Calculated properties

TiNi$_3$Zn$_2$ (P4/mmm) | DFT (r2SCAN) | ε″ (interband, 3 eV): 13 | ε″ (interband, 5 eV): 7.5
Cs2NpO2Cl4 (I4/mmm) | r2SCAN+rVV10 | heat of formation: -2.5 eV atom⁻¹ [measured: Cs2NpO2Cl4 (C2/m): formation enthalpy = -2056.1 kJ/mol (298.15 K)]
ScMn$_2$C$_2$ (Fddd) | DFT (r2SCAN) | d$_{NN}$(Mn–C): 1.87 Å | d$_{NN}$(Sc–C): 2.35 Å
UO2Cl2 (Pnma) | DFT (r2SCAN) | 3p orbital population per Cl atom (occupied states): 5.2 | centre of gravity of the occupied Cl 3p states with respect to the top of the valence band: -1.15 eV